First-principles data

Compound  Symmetry  Case  Functional  Remark  Result
YFe2Ga2C  P4/mmm  -  PBEsol  -  density of states within about 0.4 eV of the Fermi energy 0.656 states/eV per atom
Zr4AlGe7  C2  neutral Ge vacancy (site 3 of 5), 48-atom cell  LDA  -  density of states within about 0.4 eV of the Fermi energy 0.284 states/eV per atom
Fe2CoNiGe8  Immm  -  LDA  -  density of states within about 0.4 eV of the Fermi energy 0.385 states/eV per atom; degree of spin polarisation around E_F 21.50 %; largest local magnetic moment (spin contribution) 0.731 μ_B
Nb5SnGe2  Fmmm  -  r2SCAN  -  density of states within about 0.4 eV of the Fermi energy 0.420 states/eV per atom
Ir5Rh3  Cmmm  neutral Ir monovacancy (V_Ir) (site 3 of 3), periodic cell with 32 atoms  PBEsol  -  density of states within about 0.4 eV of the Fermi energy 1.073 states/eV per atom
LaRhAl4Si2  P4/mmm  Zn substituting for Al, 1 in 16  HSE06  -  density of states within about 0.4 eV of the Fermi energy 0.249 states/eV per atom
BaIr2GaSn  P4/nmm  -  HSE06  -  density of states within about 0.4 eV of the Fermi energy 0.360 states/eV per atom
Sr2Ni6Sn  C2/m  -  r2SCAN  -  density of states within about 0.4 eV of the Fermi energy 1.075 states/eV per atom; polycrystalline shear modulus in the Voigt-Reuss-Hill approximation 26.59 GPa; VRH-averaged elastic modulus E 72.05 GPa; Poisson's ratio (Hill) 0.355; longitudinal acoustic velocity (polycrystalline average) 4.077 km s⁻¹; v_t (polycrystal) 1.934 km s⁻¹
A15 Nb3Si  Pm-3n  -  r2SCAN  -  density of states within about 0.4 eV of the Fermi energy 1.023 states/eV per atom
Fe14CoNi  I4/mmm  -  PBEsol  -  density of states within about 0.4 eV of the Fermi energy 0.937 states/eV per atom; degree of spin polarisation around E_F 5.45 %; largest local magnetic moment (spin contribution) 2.413 μ_B; magnetocrystalline anisotropy energy (positive for an easy axis) -0.016 meV/atom; MAE density (easy axis if positive) -0.239 MJ/m³; m_L (most magnetic element) 0.046 μ_B
Sr2Pt2GaAl  C2/c  -  BEEF-vdW  -  density of states within about 0.4 eV of the Fermi energy 0.575 states/eV per atom
W2MoVSe8  Pmm2  neutral W monovacancy (v_W) (site 1 of 2), periodic cell with 24 atoms  v2-sregTM  doubtful: a missing or small moment may come from starting with too little spin, or none  density of states within about 0.4 eV of the Fermi energy 0.632 states/eV per atom
Y5PtSe4  Fmmm  S substituting for Se (site 1 of 2), 1 in 12  PBEsol  -  density of states within about 0.4 eV of the Fermi energy 0.540 states/eV per atom
ordered Sr0.5Ca0.5Co2B2  F222  -  PBEsol  -  density of states within about 0.4 eV of the Fermi energy 0.308 states/eV per atom
Hf6MnZn5  Immm  neutral Zn monovacancy (V_Zn) (next to 8 Hf, 2 Mn and 4 Zn), periodic cell with 24 atoms  r2SCAN  -  density of states within about 0.4 eV of the Fermi energy 0.592 states/eV per atom
Zr2TaGe2  P4/mbm  neutral Ge-on-Zr antisite, 40-atom cell  HSE06  -  density of states within about 0.4 eV of the Fermi energy 0.359 states/eV per atom